DFT results

## polar orthorhombic (Pca21) Hf0.5Zr0.5O2 with Sc on 12.5% of the cation sites and Nb on 12.5% of the cation sites, stress-free, one quasi-random Hf12Zr12Sc4Nb4O64 cell, uniform polarization reversal with the polar and spacer layers swapping roles
LDA results
remark: not checked against measurements
energy difference between the reversed and initial states at fixed dopant positions: 1.7 meV per formula unit
½ΔP on switching, c-axis component: 58.0 μC cm⁻²

## polar orthorhombic (Pca21) HfO2 with Ce on 3.12% of the cation sites, stress-free, one quasi-random Hf31CeO64 cell, uniform polarization reversal with the polar and spacer layers swapping roles
LDA results
remark: not checked against measurements
energy difference between the reversed and initial states at fixed dopant positions: -0.1 meV per formula unit
½ΔP on switching, c-axis component: 55.5 μC cm⁻²

## polar orthorhombic (Pca21) ZrO2 with Te on 3.12% of the cation sites, stress-free, one quasi-random Zr31TeO64 cell, uniform polarization reversal with the polar and spacer layers swapping roles
r2SCAN+rVV10 results
remark: not checked against measurements
energy difference between the reversed and initial states at fixed dopant positions: 0.0 meV per formula unit
½ΔP on switching, c-axis component: 51.7 μC cm⁻²

## polar orthorhombic (Pca21) Hf0.5Zr0.5O2 with Sc on 6.25% of the cation sites and Ta on 6.25% of the cation sites, stress-free, one quasi-random Hf14Zr14Sc2Ta2O64 cell, uniform polarization reversal with the polar and spacer layers swapping roles
LDA results
remark: not checked against measurements
energy difference between the reversed and initial states at fixed dopant positions: 0.7 meV per formula unit
½ΔP on switching, c-axis component: 57.0 μC cm⁻²

## yttrium-doped HfO2 in the polar Pca2_1 phase, Y on 6.25% of cation sites with compensating V_O on 1.56% of O sites, stress-free, one quasi-random Hf30Y2O63 cell, uniform polarization reversal with the polar and spacer layers swapping roles
LDA results
remark: not checked against measurements
energy difference between the reversed and initial states at fixed dopant positions: 18.1 meV per formula unit
½ΔP on switching, c-axis component: 51.4 μC cm⁻²

## wurtzite-structure AlN with 8.33% of its cation sites occupied by La, (0001) film at -3% biaxial strain, one quasi-random Al44La4N48 cell, uniform polarization reversal through the layered hexagonal structure
r²SCAN results
remark: not checked against measurements
energy difference between the reversed and initial states at fixed dopant positions: 0.3 meV per formula unit
½ΔP on switching, c-axis component: 141.3 μC cm⁻²

## polar orthorhombic (Pca21) Hf0.5Zr0.5O2 with Ce on 6.25% of the cation sites, (001) film at +1% biaxial strain, one quasi-random Hf15Zr15Ce2O64 cell, uniform polarization reversal with the polar and spacer layers swapping roles
r²SCAN results
remark: not checked against measurements
energy difference between the reversed and initial states at fixed dopant positions: -0.3 meV per formula unit
½ΔP on switching, c-axis component: 45.3 μC cm⁻²

## neodymium-doped HfO2 in the polar Pca2_1 phase, Nd on 6.25% of cation sites with compensating V_O on 1.56% of O sites, stress-free, one quasi-random Hf30Nd2O63 cell, uniform polarization reversal with the polar and spacer layers swapping roles
LDA results
remark: not checked against measurements
energy difference between the reversed and initial states at fixed dopant positions: 24.6 meV per formula unit
½ΔP on switching, c-axis component: 50.6 μC cm⁻²

## polar orthorhombic (Pca21) HfO2 with Mg on 3.12% of the cation sites and compensating vacancies on 1.56% of the O sites, (111) film at -1% biaxial strain, one quasi-random Hf31MgO63 cell, uniform polarization reversal with the polar and spacer layers swapping roles
PBEsol results
remark: not checked against measurements
energy difference between the reversed and initial states at fixed dopant positions: 22.5 meV per formula unit
½ΔP on switching, c-axis component: 53.1 μC cm⁻²

## Y-doped polar orthorhombic (Pca2_1) Hf0.5Zr0.5O2 with Y on 6.25% of cation sites, compensating vacancies on 1.56% and uncompensated vacancies on 1.56% of the O sites, stress-free, one quasi-random Hf15Zr15Y2O62 cell, uniform polarization reversal through the tetragonal structure
r²SCAN results
remark: not checked against measurements
energy difference between the reversed and initial states at fixed dopant positions: 13.4 meV per formula unit
½ΔP on switching, c-axis component: 45.8 μC cm⁻²

## polar orthorhombic (Pca21) Hf0.5Zr0.5O2 with Ge on 3.12% of the cation sites and uncompensated vacancies on 1.56% of the O sites, stress-free, one quasi-random Zr16Hf15GeO63 cell, uniform polarization reversal with the polar and spacer layers swapping roles
PBEsol results
remark: not checked against measurements
energy difference between the reversed and initial states at fixed dopant positions: 17.3 meV per formula unit
½ΔP on switching, c-axis component: 49.8 μC cm⁻²

## polar orthorhombic HfO2 (space group Pca2_1) with 6.25% of the cations replaced by Y and 3.12% of the anions replaced by F, stress-free, one quasi-random Hf30Y2O62F2 cell, uniform polarization reversal with the polar and spacer layers swapping roles
r²SCAN results
remark: not checked against measurements
energy difference between the reversed and initial states at fixed dopant positions: 35.2 meV per formula unit
½ΔP on switching, c-axis component: 49.1 μC cm⁻²

## polar orthorhombic (Pca21) HfO2 with Gd on 6.25% of the cation sites and compensating vacancies on 1.56% of the O sites, stress-free, one quasi-random Hf30Gd2O63 cell, uniform polarization reversal with the polar and spacer layers swapping roles
PBEsol results
remark: not checked against measurements
energy difference between the reversed and initial states at fixed dopant positions: 18.3 meV per formula unit
½ΔP on switching, c-axis component: 48.9 μC cm⁻²

## polar orthorhombic (Pca21) HfO2 with Y on 3.12% of the cation sites and Nb on 3.12% of the cation sites, stress-free, one quasi-random Hf30YNbO64 cell, uniform polarization reversal with the polar and spacer layers swapping roles
r2SCAN+rVV10 results
remark: not checked against measurements
energy difference between the reversed and initial states at fixed dopant positions: 0.4 meV per formula unit
½ΔP on switching, c-axis component: 53.7 μC cm⁻²

## polar orthorhombic (Pca21) Hf0.5Zr0.5O2 with Ge on 6.25% of the cation sites, (001) film at +1% biaxial strain, one quasi-random Hf15Zr15Ge2O64 cell, uniform polarization reversal through the tetragonal structure
r²SCAN results
remark: not checked against measurements; the tetragonal structure is distorted
energy difference between the reversed and initial states at fixed dopant positions: 8.6 meV per formula unit
½ΔP on switching, c-axis component: 37.3 μC cm⁻²

## polar orthorhombic (Pca21) ZrO2 with Ca on 3.12% of the cation sites and compensating vacancies on 1.56% of the O sites, (001) film at +2% biaxial strain, one quasi-random Zr31CaO63 cell, uniform polarization reversal through the tetragonal structure
LDA results
remark: not checked against measurements; the tetragonal structure is no minimum here, so the path may pass by others
energy difference between the reversed and initial states at fixed dopant positions: 9.9 meV per formula unit
½ΔP on switching, c-axis component: 45.8 μC cm⁻²